Computed values

r2SCAN+rVV10 gives Li2HgSiO4 [I-42m] a G of 43 GPa and a Young modulus of 112 GPa.
r²SCAN predicts that stannite-type Cu₂HgSiTe₄ has a G of 24 GPa and a Young modulus of 63 GPa.
r²SCAN predicts that D03 Ta₃W has a G of 74 GPa and a Young modulus of 200 GPa.
r²SCAN predicts that NaBi5Nb4O18 [Cm] has a G of 53 GPa and a Young modulus of 126 GPa.
r²SCAN predicts that Mn4Fe3Al [Cm] has a G of 60 GPa and a Young modulus of 153 GPa.
r2SCAN+rVV10 predicts that Hg₈Zn₃VSe₁₂ [P1, no. 1] has a G of 13 GPa and a Young modulus of 35 GPa.
r2SCAN+rVV10 gives InAsTe [Pnma, no. 62] a G of 15 GPa and a Young modulus of 38 GPa.
r2SCAN+rVV10 gives SrCa₄O₅ [R3̄m, no. 166] a G of 78 GPa and a Young modulus of 190 GPa.
r²SCAN predicts that Sc₃Al₂B₂ [Cmmm, no. 65] has a G of 93 GPa and a Young modulus of 218 GPa.
r2SCAN+rVV10 gives Cd₃ZnTe₄ [I4̄2m, no. 121] a G of 16 GPa and a Young modulus of 42 GPa.
r²SCAN gives CaLaCo₄Ge₄ [P4/mmm, no. 123] a G of 60 GPa and a Young modulus of 149 GPa.
r²SCAN gives PrScO3 [Pnma] a G of 88 GPa and a Young modulus of 225 GPa.
r²SCAN predicts that CoTi2Se4 [C2/m] has a G of 48 GPa and a Young modulus of 117 GPa.
r²SCAN predicts that TiPtAl [P63/mmc] has a G of 58 GPa and a Young modulus of 156 GPa.
r²SCAN predicts that Ba₂Ta₅O₉ [P4/mmm, no. 123] has a G of 127 GPa and a Young modulus of 316 GPa.
r²SCAN predicts that CaCu2O4 [I41/a] has a G of 60 GPa and a Young modulus of 156 GPa.